DFT results

A neutral V vacancy (next to 4 Al, 2 Co and 8 V) in V2CoAl (space group I4/mmm) (32-atom cell, from the pure elements) was studied in r²SCAN+rVV10 (remark: doubtful), where its formation energy equals 2.7 eV.
Within HSE06, neutral antisite As on the Si sublattice ($\mathrm{As_{Si}}$) (site 2 of 3) in a sheet of SiAs (36-atom host supercell, As-rich regime) (remark: doubtful: it includes the strain energy of another functional's geometry) is found to have a formation energy of 1.1 eV.
Within HSE06, a neutral Ag-site vacancy ($\mathrm{V_{Ag}}$) in MgAg$_3$Ga$_3$ (space group R$\bar{3}$) (relative to the pure elements, supercell of 28 atoms) (remark: doubtful: it includes the strain energy of another functional's geometry) is found to have a formation energy of 0.4 eV.
Within PET-OMAD-S (machine-learned potential), a neutral Ir vacancy (9-fold site) in Sc5Ir3 (space group P-1) (32-atom cell, Sc-rich) is found to have a formation energy of 0.6 eV.
Neutral antisite Cu on the Sc sublattice ($\mathrm{Cu_{Sc}}$) (14-fold site) in Sc$_4$Rh$_3$Cu (space group P4/mmm) (relative to the pure elements, supercell of 32 atoms) was studied in PET-MAD-S 1.6 (machine-learned potential), where its formation energy equals 1.5 eV.
A neutral Co-on-Nb antisite in TaNbCo4 (space group P-6m2) (36-atom cell, from the pure elements) was studied in r²SCAN+rVV10, where its formation energy equals 0.1 eV.
A neutral Se-site vacancy ($\mathrm{V_{Se}}$) (6-fold site) in Ca$_6$YSe$_8$ (space group Fm$\bar{3}$m) (relative to the pure elements, supercell of 30 atoms) was studied in PET-MAD-S 1.6 (machine-learned potential), where its formation energy equals 2.4 eV.
A neutral Ti-site vacancy ($\mathrm{V_{Ti}}$) in a sheet of TiSnS$_3$Se (relative to the pure elements, supercell of 36 atoms) was studied in PBEsol, where its formation energy equals 4.6 eV.
Within r2SCAN, a neutral Ag interstitial in Ag5Cu2 (space group C2/m) (35-atom cell, Cu-rich) (remark: doubtful: a label or description may not fit the structure that was computed) is found to have a formation energy of 2.4 eV.
Within optPBE-vdW, a neutral In-site vacancy ($\mathrm{V_{In}}$) (next to 2 In and 8 La) in La$_5$In$_3$ (space group C2/c) (32-atom host supercell, La-rich regime) (remark: doubtful: it includes the strain energy of another functional's geometry) is found to have a formation energy of 0.9 eV.
Neutral antisite In on the Si sublattice ($\mathrm{In_{Si}}$) in CdIn$_2$SiAs$_4$ (space group I$\bar{4}$2m) (relative to the pure elements, supercell of 32 atoms) was studied in r²SCAN+SOC (remark: doubtful: it includes the strain energy of another functional's geometry), where its formation energy equals 0.4 eV.
Within LDA, a neutral Ba vacancy (site 2 of 2) in Ba3Hf2MoO9 (space group P-3m1) (30-atom cell, from the pure elements) (remark: doubtful: it includes the strain energy of another functional's geometry) is found to have a formation energy of 4.8 eV.
Within LDA, a neutral Zr-site vacancy ($\mathrm{V_{Zr}}$) (site 1 of 2) in ZrS$_2$ (space group C2/m) (36-atom host supercell, S-rich regime) (remark: doubtful: it includes the strain energy of another functional's geometry) is found to have a formation energy of 2.6 eV.
A neutral Cu interstitial ($\mathrm{Cu_{i}}$) in RbIrPoO$_6$ (space group P312) (relative to the pure elements, supercell of 27 atoms) was studied in HSE06 (remark: doubtful: it includes the strain energy of another functional's geometry), where its formation energy equals 0.9 eV.
Within r²SCAN+D4, neutral antisite Sr on the Ba sublattice ($\mathrm{Sr_{Ba}}$) in ordered Ba$_{0.5}$Sr$_{0.5}$Au$_2$ (space group P6/mmm) (relative to the pure elements, supercell of 24 atoms) is found to have a formation energy of 0.2 eV.
A neutral Te vacancy (5-fold site) in Sc2Te3 (space group P-1) (30-atom cell, Te-rich) was studied in r²SCAN+D3(BJ) (remark: doubtful: it includes the strain energy of another functional's geometry), where its formation energy equals 4.0 eV.